Computed values

ordered PdIn0.5Al0.5 (Fm-3m) was studied in DFT-LDA, where its average DOS within approximately ±0.2 eV of the Fermi level equals 0.315 states/eV per atom and its avg. Fermi velocity v_F equals 10.74 10⁵ m/s.
In2Ga2Sb3As (P3m1) was studied in HSE06 hybrid DFT, where its average DOS within approximately ±0.2 eV of the Fermi level equals 0.037 states/eV per atom.
Within AM05+SOC, B2 AuMg (Pm-3m) is found to have an average DOS within approximately ±0.2 eV of the Fermi level of 0.286 states/eV per atom and an avg. Fermi velocity v_F of 12.94 10⁵ m/s.
HfNbSi2C4 (P3m1) ((0001)-plane biaxial strain: -1.5%) was studied in optB88-vdW, where its average DOS within approximately ±0.2 eV of the Fermi level equals 0.385 states/eV per atom, its energy relative to the unstrained structure equals 6.291 meV atom⁻¹ and its average in-plane normal stress (+ tensile, − compressive) equals -5.237 GPa.
LaAuSn (P6_3mc) was studied in HSE06 hybrid DFT (remark: doubtful: the average over energy may be far from the value at the Fermi level itself, and can even change the other way), where its average DOS within approximately ±0.2 eV of the Fermi level equals 0.202 states/eV per atom.
Nb2AuC (R-3m) ((10-10)-plane biaxial strain: +1%) was studied in r2SCAN meta-GGA, where its average DOS within approximately ±0.2 eV of the Fermi level equals 0.494 states/eV per atom, its avg. Fermi velocity v_F equals 4.868 10⁵ m/s, its energy relative to the unstrained structure equals 3.086 meV atom⁻¹ and its average in-plane normal stress (+ tensile, − compressive) equals 3.421 GPa.
Within HSE06 hybrid DFT, Hf3NbN3 (R3m) is found to have an average DOS within approximately ±0.2 eV of the Fermi level of 0.253 states/eV per atom.
Within HSEsol, LaMgNi2Ga2 (P-3m1) (at 9 GPa) is found to have an average DOS within approximately ±0.2 eV of the Fermi level of 0.426 states/eV per atom.
TaF4 (I4/mmm) ((001)-plane biaxial strain: -2%) was studied in vdW-DF3-opt1, where its average DOS within approximately ±0.2 eV of the Fermi level equals 0.568 states/eV per atom, its energy relative to the unstrained structure equals 12.26 meV atom⁻¹ and its average in-plane normal stress (+ tensile, − compressive) equals -8.079 GPa.
Within HSE06 hybrid DFT, NiSiGe (Pmn2_1) is found to have an average DOS within approximately ±0.2 eV of the Fermi level of 0.230 states/eV per atom.
Within GGA-PBEsol, Sr2ScO4 (I4/mmm) (remark: doubtful: the average over energy may be far from the value at the Fermi level itself, and can even change the other way) is found to have an average DOS within approximately ±0.2 eV of the Fermi level of 1.227 states/eV per atom.
Within HSE12, A15 Fe is found to have an average DOS within approximately ±0.2 eV of the Fermi level of 0.254 states/eV per atom, a spin polarization near E_F of -18.78 % and a largest single-site spin moment (m_max) of 3.234 μB. In experiments on Fe (fcc, Fm-3m), the ordered moment is 0.7 μB (for Fe, metastable fcc phase).
CaCoSn (P4/nmm) was studied in DFT-LDA, where its average DOS within approximately ±0.2 eV of the Fermi level equals 0.863 states/eV per atom, its spin polarization near E_F equals 18.31 % and its largest single-site spin moment (m_max) equals 0.399 μB.
Within WC, ordered YTe0.5Se1.5 (P-4m2) is found to have an average DOS within approximately ±0.2 eV of the Fermi level of 0.165 states/eV per atom.
TiNbMoAl (P4mm) (+1.8% shear strain between [001] and [110]) was studied in HSE06 hybrid DFT, where its average DOS within approximately ±0.2 eV of the Fermi level equals 0.308 states/eV per atom, its avg. Fermi velocity v_F equals 2.921 10⁵ m/s, its energy relative to the unstrained structure equals 1.503 meV atom⁻¹ and its σ_shear equals 1.538 GPa.
Within r2SCAN meta-GGA, B19 TiNi (Pmma) (remark: doubtful: the average over energy may be far from the value at the Fermi level itself, and can even change the other way) is found to have an average DOS within approximately ±0.2 eV of the Fermi level of 0.829 states/eV per atom.